First-principles data

KLiTe (P63/mmc) was studied in DFT (LDA) (remark: without LO-TO splitting), where its highest optical phonon frequency at Γ equals 354 1/cm. Pb5Si3 (P-43m) was studied in PET-OMat-S (machine-learned potential) (remark: without LO-TO splitting), where its highest optical phonon frequency at Γ equals 266 1/cm. Within SevenNet-0 (machine-learned potential), AlAuLa (#189) (remark: without LO-TO splitting) is found to have a highest optical phonon frequency at Γ of 249 1/cm. CInNbTa (#187) was studied in DFT (PBEsol) (remark: without LO-TO splitting), where its highest optical phonon frequency at Γ equals 667 1/cm. Within hybrid DFT (HSE06), NiRu$_5$ (#123) (in the unit cell of Fe$_5$Ni) (remark: without LO-TO splitting) is found to have a highest optical phonon frequency at Γ of 254 1/cm. CoIrNb (#194) was studied in hybrid DFT (HSE06) (remark: without LO-TO splitting), where its highest optical phonon frequency at Γ equals 244 1/cm. InPbSb2 (R-3m) was studied in DFT (r2SCAN) (remark: without LO-TO splitting), where its highest optical phonon frequency at Γ equals 108 1/cm. AlCdY$_4$Zn$_2$ (#166) was studied in DFT (PBEsol) (remark: without LO-TO splitting), where its highest optical phonon frequency at Γ equals 252 1/cm. CdGa$_2$O$_4$ (#111) was studied in SevenNet-0 (machine-learned potential) (remark: without LO-TO splitting), where its highest optical phonon frequency at Γ equals 630 1/cm. Ni4Mg3In5 (P-43m) (on the lattice of Pt4Mg3In5) was studied in DFT (PBEsol) (remark: without LO-TO splitting), where its highest optical phonon frequency at Γ equals 198 1/cm. CoTa$_2$V$_3$ (#166) was studied in DFT (r2SCAN) (remark: without LO-TO splitting), where its highest optical phonon frequency at Γ equals 383 1/cm. ClHIn (#139) (at p = 4 GPa) was studied in DFT (LDA) (remark: without LO-TO splitting), where its highest optical phonon frequency at Γ equals 3923 1/cm. HfLuN (#187) was studied in hybrid DFT (HSE06) (remark: without LO-TO splitting), where its highest optical phonon frequency at Γ equals 558 1/cm. Within DFT (PBEsol), InGa3AlAs2Sb3 (Cm) (remark: without LO-TO splitting) is found to have a highest optical phonon frequency at Γ of 321 1/cm. Within PET-MAD-S 1.6+D3(BJ) (machine-learned potential), Ag$_2$F$_6$Ti (#162) (remark: without LO-TO splitting) is found to have a highest optical phonon frequency at Γ of 598 1/cm. Within WC, K2LiYI6 (Fm-3m) (remark: without LO-TO splitting) is found to have a highest optical phonon frequency at Γ of 247 1/cm. InRh$_7$ (#225) was studied in DFT (r2SCAN) (remark: without LO-TO splitting), where its highest optical phonon frequency at Γ equals 256 1/cm. B$_2$NP (#156) (+2% equibiaxial strain in (10$\bar{1}$0)) was studied in PET-OMAD-S (machine-learned potential) (remark: without LO-TO splitting), where its highest optical phonon frequency at Γ equals 907 1/cm. Within DFT (PBEsol), CGe$_3$Si$_2$ (#44) (+0.75% [010]/[100] shear strain) (remark: without LO-TO splitting) is found to have a highest optical phonon frequency at Γ of 644 1/cm. InMg$_3$Ni$_2$Rh$_2$ (#69) (+3% equibiaxial strain in (100)) was studied in hybrid DFT (HSE06) (remark: without LO-TO splitting), where its highest optical phonon frequency at Γ equals 307 1/cm. Within DFT (r2SCAN), KBaSb (P63/mmc) (remark: without LO-TO splitting) is found to have a highest optical phonon frequency at Γ of 177 1/cm. Within DFT (PBEsol), Co$_3$Si (#221) (-0.75% equibiaxial strain in (111)) (remark: without LO-TO splitting) is found to have a highest optical phonon frequency at Γ of 362 1/cm. Within PET-OMat-S (machine-learned potential), As$_3$Be$_4$Na (#166) (remark: without LO-TO splitting) is found to have a highest optical phonon frequency at Γ of 604 1/cm. Ti2MoGa (Fm-3m) was studied in PET-OMAD-S (machine-learned potential) (remark: without LO-TO splitting), where its highest optical phonon frequency at Γ equals 255 1/cm.